Simulation summary

According to HSE06, Ni on Hf's site in monoclinic HfO2 in P21/c (charge +1, spin 1/2, about C1 symmetry, nucleus: O with 1 Ni at 1.87 Å and 3 Hf at 2.18 to 2.31 Å, 3.82 Å from the atom with the most spin) (remark: a lower, rearranged state exists; the ground state is unsure) has a smallest-magnitude principal value of the ¹⁷O hyperfine tensor of 3.08 MHz, an intermediate-magnitude principal value of the ¹⁷O hyperfine tensor of 3.58 MHz, a ¹⁷O HFC principal value A<sub>ii</sub> (greatest in magnitude) of 9.64 MHz and a core-polarization contribution to the ¹⁷O isotropic hyperfine coupling constant of -1.66 MHz. At the HSE06 level, a V<sub>Sn</sub> center in tetragonal rutile tin(IV) oxide (charge -3, spin 1/2, about C1 symmetry, nucleus: O with 3 Sn at 2.07 to 2.08 Å, 2.61 Å from the atom with the most spin) shows a smallest-magnitude principal value of the ¹⁷O hyperfine tensor of -0.96 MHz, an intermediate-magnitude principal value of the ¹⁷O hyperfine tensor of -1.69 MHz, a ¹⁷O HFC principal value A<sub>ii</sub> (greatest in magnitude) of -37.7 MHz and a core-polarization contribution to the ¹⁷O isotropic hyperfine coupling constant of 9.87 MHz. At the HSE06 level, a V<sub>Si</sub> center in α-quartz silicon(IV) oxide in P3<sub>2</sub>21, trigonal (charge -3, spin 1/2, about C1 symmetry, nucleus: O with 1 Si at 1.61 Å, with the most spin) (remark: HSE06, which gave the structure, may spread the hole too far) shows a smallest-magnitude principal value of the ¹⁷O hyperfine tensor of 32.6 MHz, an intermediate-magnitude principal value of the ¹⁷O hyperfine tensor of 34.9 MHz, a ¹⁷O HFC principal value A<sub>ii</sub> (greatest in magnitude) of -279 MHz and a core-polarization contribution to the ¹⁷O isotropic hyperfine coupling constant of 87.6 MHz. At the HSE06 level, a Cu<sub>Hf</sub> center in ordered Hf<sub>0.5</sub>Zr<sub>0.5</sub>O<sub>2</sub> in Pc, monoclinic (polar orthorhombic phase, Hf and Zr in alternate (001) planes, charge +2, spin 3/2, about C1 symmetry, nucleus: O with 1 Zr at 2.22 Å, 1 Hf at 2.25 Å and 1 O at 2.50 Å, with the most spin) (remark: a lower, rearranged state exists) shows a smallest-magnitude principal value of the ¹⁷O hyperfine tensor of 25.2 MHz, an intermediate-magnitude principal value of the ¹⁷O hyperfine tensor of 28.4 MHz, a ¹⁷O HFC principal value A<sub>ii</sub> (greatest in magnitude) of -103 MHz and a core-polarization contribution to the ¹⁷O isotropic hyperfine coupling constant of 38.5 MHz. According to HSE06, a P<sub>Al</sub> center in corundum (aluminum(III) oxide) (charge -3, spin 1/2, about C1 symmetry, nucleus: O with 4 Al at 1.79 to 2.02 Å, 2.78 Å from the atom with the most spin) (remark: this charge is never the stable one) has a smallest-magnitude principal value of the ¹⁷O hyperfine tensor of -20.1 MHz, an intermediate-magnitude principal value of the ¹⁷O hyperfine tensor of -20.5 MHz, a ¹⁷O HFC principal value A<sub>ii</sub> (greatest in magnitude) of -35.1 MHz and a core-polarization contribution to the ¹⁷O isotropic hyperfine coupling constant of 3.28 MHz. At the HSE06 level, a N<sub>O</sub> center in B4 zinc monoxide (charge 0, spin 1/2, about Cs symmetry, nucleus: O with 4 Zn at 1.98 to 1.99 Å, 3.14 Å from the atom with the most spin) (remark: its structure isn't quite that of the measured centre) shows a smallest-magnitude principal value of the ¹⁷O hyperfine tensor of -4.08 MHz, an intermediate-magnitude principal value of the ¹⁷O hyperfine tensor of -4.13 MHz, a ¹⁷O HFC principal value A<sub>ii</sub> (greatest in magnitude) of -28.3 MHz and a core-polarization contribution to the ¹⁷O isotropic hyperfine coupling constant of 6.88 MHz. According to HSE06, W on In's site next to a vacancy of In in InGaZnO4 in P2/m (Ga and Zn ordered in rows, charge +2, spin 1, on the In site with 6 O at a mean 2.19 Å and the In site with 6 O at a mean 2.19 Å, about C2 symmetry, nucleus: O with 2 Ga at 1.90 Å and 1 Zn at 1.99 Å, 2.85 Å from the atom with the most spin, mean of 2 alike) has a smallest-magnitude principal value of the ¹⁷O hyperfine tensor of 0.48 MHz, an intermediate-magnitude principal value of the ¹⁷O hyperfine tensor of 0.52 MHz, a ¹⁷O HFC principal value A<sub>ii</sub> (greatest in magnitude) of -6.68 MHz and a core-polarization contribution to the ¹⁷O isotropic hyperfine coupling constant of 1.87 MHz. At the HSE06 level, the (V<sub>O</sub> + V<sub>Mg</sub>) complex in magnesium monoxide in Fm-3m, cubic (charge -1, spin 1/2, about C4v symmetry, nucleus: O with 6 Mg at 2.09 to 2.11 Å, 4.67 Å from the atom with the most spin, mean of 4 alike) shows a smallest-magnitude principal value of the ¹⁷O hyperfine tensor of -1.34 MHz, an intermediate-magnitude principal value of the ¹⁷O hyperfine tensor of -1.36 MHz, a ¹⁷O HFC principal value A<sub>ii</sub> (greatest in magnitude) of -1.82 MHz and a core-polarization contribution to the ¹⁷O isotropic hyperfine coupling constant of 0.06 MHz. According to HSE06, the (H<sub>i</sub> + H<sub>i</sub>) complex in rutile titanium(IV) oxide in P4<sub>2</sub>/mnm, tetragonal (charge 0, spin 1, about C1 symmetry, nucleus: O with 3 Ti at 1.87 to 2.02 Å, 2.02 Å from the atom with the most spin, mean of 2 alike) has a smallest-magnitude principal value of the ¹⁷O hyperfine tensor of 0.15 MHz, an intermediate-magnitude principal value of the ¹⁷O hyperfine tensor of 4.01 MHz, a ¹⁷O HFC principal value A<sub>ii</sub> (greatest in magnitude) of 4.90 MHz and a core-polarization contribution to the ¹⁷O isotropic hyperfine coupling constant of -0.54 MHz. According to HSE06, a B<sub>Si</sub> center in sinoite (disilicon dinitride oxide) (charge 0, spin 1/2, about C1 symmetry, nucleus: O with 1 B at 1.45 Å and 1 Si at 1.62 Å, 2.45 Å from the atom with the most spin) has a smallest-magnitude principal value of the ¹⁷O hyperfine tensor of -10.5 MHz, an intermediate-magnitude principal value of the ¹⁷O hyperfine tensor of -10.7 MHz, a ¹⁷O HFC principal value A<sub>ii</sub> (greatest in magnitude) of -33.1 MHz and a core-polarization contribution to the ¹⁷O isotropic hyperfine coupling constant of 5.91 MHz. According to HSE06, the (O<sub>i</sub> + N<sub>i</sub>) complex in diamond cubic elemental silicon (charge 0, spin 1/2, about Cs symmetry, nucleus: O with 2 Si at 1.64 to 1.66 Å, part of the defect, 2.87 Å from the atom with the most spin) (remark: this charge is never the stable one) has a smallest-magnitude principal value of the ¹⁷O hyperfine tensor of -13.2 MHz, an intermediate-magnitude principal value of the ¹⁷O hyperfine tensor of -13.4 MHz, a ¹⁷O HFC principal value A<sub>ii</sub> (greatest in magnitude) of -14.2 MHz and a core-polarization contribution to the ¹⁷O isotropic hyperfine coupling constant of -0.12 MHz. According to HSE06, N on O's site in cubic Y2O3 in Ia-3 (charge +2, spin 1/2, about C1 symmetry, nucleus: O with 4 Y at 2.19 to 2.35 Å, 4.61 Å from the atom with the most spin) has a smallest-magnitude principal value of the ¹⁷O hyperfine tensor of -1.06 MHz, an intermediate-magnitude principal value of the ¹⁷O hyperfine tensor of -1.10 MHz, a ¹⁷O HFC principal value A<sub>ii</sub> (greatest in magnitude) of -4.58 MHz and a core-polarization contribution to the ¹⁷O isotropic hyperfine coupling constant of 0.93 MHz. At the HSE06 level, a F<sub>O</sub> center in quartz-type germanium(IV) oxide (charge 0, spin 1/2, about C1 symmetry, nucleus: O with 2 Ge at 1.75 Å, 3.33 Å from the atom with the most spin) (remark: this charge is never the stable one) shows a smallest-magnitude principal value of the ¹⁷O hyperfine tensor of -9.61 MHz, an intermediate-magnitude principal value of the ¹⁷O hyperfine tensor of -9.64 MHz, a ¹⁷O HFC principal value A<sub>ii</sub> (greatest in magnitude) of -11.9 MHz and a core-polarization contribution to the ¹⁷O isotropic hyperfine coupling constant of 0.22 MHz. At the HSE06 level, a N<sub>O</sub> center in hafnium(IV) silicate in I4<sub>1</sub>/amd, tetragonal (charge +3, spin 1, about C1 symmetry, nucleus: O with 1 Si at 1.63 Å and 2 Hf at 2.10 to 2.34 Å, 2.69 Å from the atom with the most spin) (remark: this charge is never the stable one; a lower, rearranged state exists) shows a smallest-magnitude principal value of the ¹⁷O hyperfine tensor of -2.31 MHz, an intermediate-magnitude principal value of the ¹⁷O hyperfine tensor of -2.39 MHz, a ¹⁷O HFC principal value A<sub>ii</sub> (greatest in magnitude) of -9.42 MHz and a core-polarization contribution to the ¹⁷O isotropic hyperfine coupling constant of 1.62 MHz. According to HSE06, a V<sub>La</sub> center in hexagonal lanthanum sesquioxide (charge 0, spin 1/2, about C1 symmetry, nucleus: O with 4 La at 2.37 to 2.49 Å, 3.76 Å from the atom with the most spin) (remark: a lower, rearranged state exists; the state is in doubt) has a smallest-magnitude principal value of the ¹⁷O hyperfine tensor of 0.02 MHz, an intermediate-magnitude principal value of the ¹⁷O hyperfine tensor of -0.02 MHz, a ¹⁷O HFC principal value A<sub>ii</sub> (greatest in magnitude) of -7.23 MHz and a core-polarization contribution to the ¹⁷O isotropic hyperfine coupling constant of 1.90 MHz. According to HSE06, the (O<sub>i</sub> + Ti<sub>In</sub>) complex in bixbyite diindium trioxide in Ia-3, cubic (charge 0, spin 1/2, on the In site with 6 O at a mean 2.19 Å, about C1 symmetry, nucleus: O with 1 Ti at 2.10 Å, 3 In at 2.12 to 2.23 Å and 1 O at 2.40 Å, 2.4 Å from the atom with the most spin) (remark: this charge is never the stable one) has a smallest-magnitude principal value of the ¹⁷O hyperfine tensor of -4.52 MHz, an intermediate-magnitude principal value of the ¹⁷O hyperfine tensor of -4.93 MHz, a ¹⁷O HFC principal value A<sub>ii</sub> (greatest in magnitude) of -21.4 MHz and a core-polarization contribution to the ¹⁷O isotropic hyperfine coupling constant of 4.62 MHz.